First-principles data

[HSE06] tin(II) sulfide [P4/m], Se incorporated on the S sublattice (site 1 of 2), 1 in 16 (remark: doubtful: it includes the strain energy of another functional's geometry): substitution energy = 0.0 eV
[optB88-vdW] CuSnSb [P3m1], neutral Sn-site vacancy, 27-atom cell, from the pure elements (remark: doubtful: it includes the strain energy of another functional's geometry): defect formation energy = 1.0 eV
[PET-OMat-S (machine-learned potential)] Ti3Mo [Fm-3m]: Voigt–Reuss–Hill shear modulus = 2.43 GPa, Young's modulus (Voigt–Reuss–Hill average) = 7.26 GPa, highest Γ-point phonon frequency of the simulation cell = 221.8 cm^-1, Poisson's ratio from the Hill-averaged bulk and shear moduli = 0.490, isotropic aggregate VP = 4.602 km s⁻¹, vt (polycrystal) = 0.634 km s⁻¹
[r2SCAN] Au12AgIn3 [Amm2], neutral Au-on-In antisite (site 2 of 2), 32-atom cell: average outward breathing displacement of the defect's nearest neighbours = -0.008 angstrom, maximum host-atom displacement Δr_max = 0.019 angstrom
[r2SCAN] Mg4TeS3 [Amm2]: calculated band gap Eg = 2.7 eV
[PET-OMat-S (machine-learned potential)] Hf3ZrS7Te [P3m1], Y incorporated on the Zr sublattice, 1 in 4 (remark: doubtful: it includes the strain energy of another functional's geometry): substitution energy = -0.3 eV
[HSE06] Ca12Sn3SiO4 [Im-3m]: photon energy at which the absorption coefficient reaches 10 μm⁻¹ = 0.650 eV, optical reflectance for 589 nm light = 33.32 %, n(589 nm) = 2.936, extinction coefficient at 589 nm = 1.456, n(193 nm) = 1.219, extinction coefficient at 193 nm = 1.579
[LAK] Sr2PtNiO6 [R-3], neutral Sr-site vacancy, 40-atom cell, from the pure elements (remark: doubtful: it includes the strain energy of another functional's geometry): defect formation energy = 8.6 eV
[HSE03] (010) AuAlS2 surface [P2/c], 10.6 Å film: electron affinity χ = 3.5 eV
[HISS] (110) half-Heusler LiGaSi surface, 4.1 Å film (remark: doubtful: it includes the strain energy of another functional's geometry): specific surface energy = 0.9 J m-2
[PBEsol] Ag12InSn3 [P4/mmm], neutral Sn-site vacancy (site 1 of 2), 32-atom cell (remark: doubtful): density of states N(E) averaged over approximately EF ± 0.4 eV = 0.321 states/eV per atom
[r2SCAN+rVV10] (100) AuCu2NiSn2 surface [C2/m], 19.5 Å film: density of states N(E) averaged over approximately EF ± 0.2 eV = 0.365 states/eV per atom